DFT results

K₂S₃Se₅Sn₄ (P1) / DFT (PBEsol) / energy relative to the composition-weighted average of KSn₂Se₄ and KSn₂S₄ in their Cm forms 1.777 meV atom⁻¹